Calculated properties

HgCdSeTe [Amm2]; GGA-PBEsol; D_calc: 8.146 g/cm3; average nearest-neighbor distance ⟨d_NN⟩: 2.746 angstrom; unit cell dimension a: 5.584 angstrom; lattice parameter b: 5.687 angstrom; c-axis lattice parameter: 6.671 angstrom; mean distance between the Cd site and its first-shell neighbors: 2.654 angstrom
Zr4SSe6Te [Pm]; PBE+D3(BJ); D_calc: 5.592 g/cm3; average nearest-neighbor distance ⟨d_NN⟩: 2.664 angstrom; unit cell dimension a: 6.360 angstrom; lattice parameter b: 3.672 angstrom; c-axis lattice parameter: 12.69 angstrom; β (conventional cell): 90.03 deg